formula & symmetry & method & remark & result & measured \\
\hline
rocksalt LuSe & - & r²SCAN & - & ρ 9.57 g/cc; crystal binding energy relative to isolated atoms 5.19 eV/atom; total DOS at the Fermi energy 0.46 per eV per atom & - \\
monoclinic LiNiSi₂O₆ & C2/c, No. 15 & r²SCAN+U & - & highest magnetic moment on any atom 1.05 μ_B; saturation magnetic polarisation J_s 0.12 T; magnetic energy difference ΔE = E_other − E_FM (lowest-energy other order) 3 meV per magnetic atom & - \\
monoclinic CaDyV₂O₆ & P2₁, No. 4 & r²SCAN+U & - & ΔE_f -3.14 eV/atom & - \\
Er2NiBi2 & R3m & r²SCAN & 4f moments left out & net spin moment 0.00 μB per atom & - \\
hexagonal Ta₂NiAl₃ & P6₃/mmc, No. 194 & PBE & - & net spin moment 0.00 μB per atom & - \\
cubic TlYbF₃ & Pm3̄m, No. 221 & r²SCAN+rVV10 & - & ΔE_f -3.21 eV/atom & - \\
orthorhombic K₂Ba₃Se₃S₃ & Pmm2, No. 25 & r²SCAN+rVV10 & - & ρ 3.81 g/cc; crystal binding energy relative to isolated atoms 4.06 eV/atom & - \\
tetragonal He₂FeZrF₆ & I4/mmm, No. 139 & r²SCAN+U & - & ρ 3.28 g/cc; E_hull (compound itself excluded from the hull) 19 meV atom⁻¹ & - \\
cubic CaB₆ & Pm3̄m, No. 221 & r²SCAN & - & ρ 2.46 g/cc; E_hull (compound itself excluded from the hull) -144 meV atom⁻¹; crystal binding energy relative to isolated atoms 6.08 eV/atom; total DOS at the Fermi energy 0.015 per eV per atom & density 2460 kg/m³ (CaB6 type) \\
hexagonal V₅Ga₄ & P6₃/mcm, No. 193 & PBE & - & volume 14.1 Å³ per atom & - \\
silica sodalite (SiO₂) & - & HSE06 & - & calculated bandgap energy 7.17 eV & SiO2 (hexagonal, P3121): band gap 8.9 eV (direct) \\
monoclinic Ba₂SbBSe₅ & Cm, No. 8 & r²SCAN+rVV10 & - & calculated bandgap energy 1.31 eV & - \\